DFT results

The band of the Si-O stretch of O bonded to Mo and Si (the lower in wavenumber of 2 such; one mode per cell) at the reacting site before the step O-H* + (O)2MoCl3* → (O)3MoCl2* + HCl (earlier: MoCl5 binds at O-H and loses Cl as HCl, then the grafted group loses Cl as HCl to another O-H) on amorphous SiO2 with 4.1 OH per nm² (1.5 nm² cell) was studied in rev-vdW-DF2 (remark: one small patch, and a learned potential made the glass), where its d_avg of the bonds involved in the stretching mode equals 1.664 Å.